Calculated properties

Q: What does harmonic transition-state theory on optB88-vdW//rev-vdW-DF2 give for the reaction Mo(cyclo[CCHCHCHCH])(Cp)* → Mo(Cp)* + cyclo[CCHCHCHCH]* on Si-terminated tetragonal MoSi2(112) (remark: the same calculation in rev-vdW-DF2 missed its lab check on barriers; an adsorbate's ring lies on the surface, and has nearly left its metal)?
A: The log10(k1/s⁻¹), forward step, T = 200 °C is 9.2, the log10(k1/s⁻¹), forward step, T = 300 °C is 10.1 and the log10(k1/s⁻¹), forward step, T = 400 °C is 10.6.

Q: What does harmonic transition-state theory on r2SCAN+rVV10//rev-vdW-DF2 give for Mo(PF3)2(a) → Mo(PF3)(a) + PF3(a) at the Si-terminated Mo5Si3(110) surface (remark: the same calculation in rev-vdW-DF2 missed its lab check on barriers; an earlier saddle may be higher)?
A: The log10(k1/s⁻¹), forward step, T = 200 °C is -7.7, the log10(k1/s⁻¹), forward step, T = 300 °C is -4.1 and the log10(k1/s⁻¹), forward step, T = 400 °C is -1.6.

Task: estimate the harmonic transition-state theory on RPBE//rev-vdW-DF2 result for the reaction Ir(Me-amd)(CO)2* → Ir(CO)2* + Me-amd* on Ir(111) precovered with 11.2 Al per nm² (1.61 nm² cell, Me-amd: N,N'-dimethylacetamidinate) (remark: the surface itself rearranges; an adsorbed state may be short-lived; the search may have missed a lower arrangement of the layer; may be too fast, as any rise to the separated fragments isn't counted).
Answer: log10(k1/s⁻¹), forward step, T = 200 °C 12.8, log10(k1/s⁻¹), forward step, T = 300 °C 12.9 and log10(k1/s⁻¹), forward step, T = 400 °C 12.9

Q: What does harmonic transition-state theory on rev-vdW-DF2 give for the elementary step Ru(CH2CHCHCH2)(CO)3* → Ru(CH2CHCHCH2)(CO)2* + CO* over Ru(0001) in the presence of 1.9 preadsorbed CH2CHCHCH2 species per nm² (surface cell area 1.59 nm²) (remark: this method missed its lab check on clean surfaces' barriers; a ligand is bound by another atom than usual; may be too fast, as any rise to the separated fragments isn't counted)?
A: The log10(k1/s⁻¹), forward step, T = 200 °C is 7.9, the log10(k1/s⁻¹), forward step, T = 300 °C is 8.8 and the log10(k1/s⁻¹), forward step, T = 400 °C is 9.5.

Q: What does harmonic transition-state theory on rev-vdW-DF2 give for the reaction Mo((CH3)3CN)2Cl2* → Mo(CH3C(CH2)(CH3)N)((CH3)3CN)Cl2* + H* on Mo(110) precovered with 3.4 C2H5 per nm² (1.75 nm² cell) (remark: this method missed its lab check on clean surfaces' barriers; it may split as it lands; may be too fast, as any rise to the separated fragments isn't counted)?
A: The log10(k1/s⁻¹), forward step, T = 200 °C is 6.7, the log10(k1/s⁻¹), forward step, T = 300 °C is 7.7 and the log10(k1/s⁻¹), forward step, T = 400 °C is 8.4.

Q: What does harmonic transition-state theory on r2SCAN+rVV10//rev-vdW-DF2 give for dissociation of adsorbed SiH3CH3 into adsorbed CH3 and SiH3 on Si/Ti-terminated C54-TiSi2(131) (axis setting a < b < c) (remark: the same calculation in rev-vdW-DF2 missed its lab check on barriers; a lower path, on which other bonds change too, may exist)?
A: The log10(k1/s⁻¹), forward step, T = 200 °C is 0.0, the log10(k1/s⁻¹), forward step, T = 300 °C is 2.1, the log10(k1/s⁻¹), forward step, T = 400 °C is 3.5, the log10 of the site-normalized backward rate constant in s⁻¹ at unit coverages, 300 °C is -1.8 and the base-10 logarithm of the reactive sticking coefficient at 300 °C is -3.7.

Task: estimate the harmonic transition-state theory on optB88-vdW//rev-vdW-DF2 result for SiOCH(CH3)2_ad → CH3CH(CH3)O_ad + Si_ad on Ti5Si3(0001) (mixed Si and Ti termination) (remark: the same calculation in rev-vdW-DF2 missed its lab check on barriers; the program warned about an electronic state).
Answer: log10(k1/s⁻¹), forward step, T = 200 °C 9.7, log10(k1/s⁻¹), forward step, T = 300 °C 10.2, log10(k1/s⁻¹), forward step, T = 400 °C 10.6 and log10 of the site-normalized backward rate constant in s⁻¹ at unit coverages, 300 °C -0.7

Task: estimate the harmonic transition-state theory on r2SCAN+rVV10//rev-vdW-DF2 result for the reaction Rh(acac)(cod)* → Rh(CH3C(O)CHC(CH2)O)(cod)* + H* on Rh(211) precovered with 5.6 Al per nm² (1.78 nm² cell, acac: acetylacetonate, cod: 1,5-cyclooctadiene) (remark: the same calculation in rev-vdW-DF2 missed its lab check on clean surfaces' barriers; it may split as it lands; the slab's lower magnetic state isn't used; may be too fast, as any rise to the separated fragments isn't counted).
Answer: log10(k1/s⁻¹), forward step, T = 200 °C 8.4, log10(k1/s⁻¹), forward step, T = 300 °C 9.2 and log10(k1/s⁻¹), forward step, T = 400 °C 9.8

Q: What does harmonic transition-state theory on optB88-vdW//rev-vdW-DF2 give for the reaction Al(Me-amd)(CH3)* → Al(Me-amd)* + CH3* on Al/Ru-terminated RuAl(110) (Me-amd: N,N'-dimethylacetamidinate) (remark: the same calculation in rev-vdW-DF2 missed its lab check on barriers)?
A: The log10(k1/s⁻¹), forward step, T = 200 °C is 11.2, the log10(k1/s⁻¹), forward step, T = 300 °C is 11.5, the log10(k1/s⁻¹), forward step, T = 400 °C is 11.7 and the log10 of the site-normalized backward rate constant in s⁻¹ at unit coverages, 300 °C is 12.1.

Q: What does harmonic transition-state theory on optB88-vdW//rev-vdW-DF2 give for the reaction Co(tmeda)* → Co(CH3N(CH2)CH2CH2N(CH3)CH3)* + H* on Al/Co-terminated CoAl(110) precovered with 5.5 AlCl per nm² (0.91 nm² cell, tmeda: tetramethylethylenediamine) (remark: the same calculation in rev-vdW-DF2 missed its lab check on clean surfaces' barriers; an adsorbed state may be short-lived)?
A: The log10(k1/s⁻¹), forward step, T = 200 °C is 2.0, the log10(k1/s⁻¹), forward step, T = 300 °C is 3.8, the log10(k1/s⁻¹), forward step, T = 400 °C is 5.0 and the log10 of the site-normalized backward rate constant in s⁻¹ at unit coverages, 300 °C is 6.6.

Task: estimate the harmonic transition-state theory on RPBE//rev-vdW-DF2 result for the reaction SiCl4* → SiCl3* + Cl* on Ru/Si-terminated CsCl-type RuSi(110) precovered with 16.5 Ru per nm² (0.97 nm² cell) (remark: the program warned about an electronic state; the saddle is mainly another motion than the bond's breaking; may be too fast, as any rise to the separated fragments isn't counted; DFT didn't follow the whole path; further bonds break past the saddle; the reactant is unbound in this method, so this means little).
Answer: log10(k1/s⁻¹), forward step, T = 200 °C 10.9, log10(k1/s⁻¹), forward step, T = 300 °C 11.1 and log10(k1/s⁻¹), forward step, T = 400 °C 11.3

Q: What does harmonic transition-state theory on rev-vdW-DF2 give for scission of surface-bound CHC(C)CHCHC into surface-bound CHCCHCHC and a carbon adatom on the Al termination of Ni2Al3(10-11) (remark: this method missed its lab check on barriers)?
A: The log10(k1/s⁻¹), forward step, T = 200 °C is 2.3, the log10(k1/s⁻¹), forward step, T = 300 °C is 4.2, the log10(k1/s⁻¹), forward step, T = 400 °C is 5.5 and the log10 of the site-normalized backward rate constant in s⁻¹ at unit coverages, 300 °C is -3.1.

Q: What does harmonic transition-state theory on RPBE//rev-vdW-DF2 give for the reaction Ni(iPr-amd)2* → Ni(CH3CH(CH3)NC(CH3)NC(CH3)CH3)(iPr-amd)* + H* on Al/Ni-terminated NiAl(110) precovered with 3.0 C2H5 per nm² (1.64 nm² cell, iPr-amd: N,N'-diisopropylacetamidinate) (remark: may be too fast, as any rise to the separated fragments isn't counted; the reactant is unbound in this method, so this means little)?
A: The log10(k1/s⁻¹), forward step, T = 200 °C is 13.0, the log10(k1/s⁻¹), forward step, T = 300 °C is 13.1 and the log10(k1/s⁻¹), forward step, T = 400 °C is 13.1.

Task: estimate the harmonic transition-state theory on r2SCAN+rVV10//rev-vdW-DF2 result for the reaction CHC* → CH* + C* on Al-terminated D023-ZrAl3(110) (remark: the same calculation in rev-vdW-DF2 missed its lab check on barriers; the saddle has no imaginary mode on a rigid slab).
Answer: log10(k1/s⁻¹), forward step, T = 200 °C -0.6, log10(k1/s⁻¹), forward step, T = 300 °C 1.8, log10(k1/s⁻¹), forward step, T = 400 °C 3.5 and log10 of the site-normalized backward rate constant in s⁻¹ at unit coverages, 300 °C -0.7

Task: estimate the harmonic transition-state theory on r2SCAN+rVV10//rev-vdW-DF2 result for the reaction Al(dmap)* → Al* + dmap* on Al/Cu-terminated η2-CuAl(001) (axes b < c < a) (dmap: 1-dimethylamino-2-propoxide) (remark: the same calculation in rev-vdW-DF2 missed its lab check on barriers; DFT didn't follow the whole path).
Answer: log10(k1/s⁻¹), forward step, T = 200 °C -4.1, log10(k1/s⁻¹), forward step, T = 300 °C -1.1, log10(k1/s⁻¹), forward step, T = 400 °C 1.0 and log10 of the site-normalized backward rate constant in s⁻¹ at unit coverages, 300 °C 3.6

Q: What does harmonic transition-state theory on r2SCAN+rVV10//rev-vdW-DF2 give for the reaction SiH3CH3* → CH3* + SiH3* on Ni-terminated δ-Ni2Si(100) (axes b < a < c) precovered with 2.9 PF3 per nm² (surface cell area 1.05 nm²) (remark: the same calculation in rev-vdW-DF2 missed its lab check on clean surfaces' barriers; it may split as it lands; the barrier may be too high, as the path starts above the reactants' lowest state; the layer rearranges into a higher form than its reference, and a lower one may exist)?
A: The log10(k1/s⁻¹), forward step, T = 200 °C is -1.6, the log10(k1/s⁻¹), forward step, T = 300 °C is 0.9 and the log10(k1/s⁻¹), forward step, T = 400 °C is 2.6.

Task: estimate the harmonic transition-state theory on rev-vdW-DF2 result for the reaction AlH(CH3)2* → AlH(CH3)* + CH3* on Al-terminated θ-CuAl2(001) precovered with 3.8 (Cp) per nm² (1.83 nm² cell) (remark: this method missed its lab check on clean surfaces' barriers; the surface itself rearranges; an adsorbed state may be short-lived; the barrier may be far too high, as the path may not begin at the reactant's lowest pose; the saddle has no imaginary mode on a rigid slab; the layer rearranges into a higher form than its reference, and a lower one may exist; the search may have missed a lower arrangement of the layer).
Answer: log10(k1/s⁻¹), forward step, T = 200 °C -3.6, log10(k1/s⁻¹), forward step, T = 300 °C -1.1, log10(k1/s⁻¹), forward step, T = 400 °C 0.6 and log10 of the site-normalized backward rate constant in s⁻¹ at unit coverages, 300 °C 9.1

Q: What does harmonic transition-state theory on r2SCAN+rVV10//rev-vdW-DF2 give for the reaction HfH(cyclo[CCHCHCHCH])(NH)Cl* → HfH(cyclo[CCHCHCHCH])(NH)* + Cl* on Hf/N-terminated HfN(100) (remark: the same calculation in rev-vdW-DF2 missed its lab check on barriers)?
A: The log10(k1/s⁻¹), forward step, T = 200 °C is 8.2, the log10(k1/s⁻¹), forward step, T = 300 °C is 8.9, the log10(k1/s⁻¹), forward step, T = 400 °C is 9.4 and the log10 of the site-normalized backward rate constant in s⁻¹ at unit coverages, 300 °C is 8.3.

Task: estimate the harmonic transition-state theory on optB88-vdW//rev-vdW-DF2 result for the reaction Si2Cl6* → SiCl2SiCl3* + Cl* on Si-terminated CoSi2(111) precovered with 16.1 Si per nm² (1.12 nm² cell) (remark: the same calculation in rev-vdW-DF2 missed its lab check on clean surfaces' barriers; may be too fast, as any rise to the separated fragments isn't counted).
Answer: log10(k1/s⁻¹), forward step, T = 200 °C 4.3, log10(k1/s⁻¹), forward step, T = 300 °C 5.7, log10(k1/s⁻¹), forward step, T = 400 °C 6.6 and base-10 logarithm of the reactive sticking coefficient at 300 °C -6.3

Q: What does harmonic transition-state theory on r2SCAN+rVV10//rev-vdW-DF2 give for Al–Cl bond cleavage (Al(CH3CH(CH2)CH3)3Cl* → Al(CH3CH(CH2)CH3)3* + Cl*) on the Al/Ir termination of IrAl(110) (remark: the same calculation in rev-vdW-DF2 missed its lab check on barriers; a bond is so stretched that an adsorbate may be little more than its pieces; the saddle has no imaginary mode on a rigid slab; the barrier may be too low, as DFT didn't follow the whole path)?
A: The log10(k1/s⁻¹), forward step, T = 200 °C is 7.7, the log10(k1/s⁻¹), forward step, T = 300 °C is 8.7 and the log10(k1/s⁻¹), forward step, T = 400 °C is 9.4.

Task: estimate the harmonic transition-state theory on rev-vdW-DF2 result for the reaction SiH2I2* → SiHI2* + H* on Si-terminated tetragonal WSi2(112) precovered with 14.5 Si per nm² (1.24 nm² cell) (remark: this method missed its lab check on clean surfaces' barriers; the surface itself rearranges; the layer rearranges into a lower form than its reference; an adsorbed state may be short-lived; the search may have missed a lower arrangement of the layer).
Answer: log10(k1/s⁻¹), forward step, T = 200 °C 9.7, log10(k1/s⁻¹), forward step, T = 300 °C 10.2 and log10(k1/s⁻¹), forward step, T = 400 °C 10.5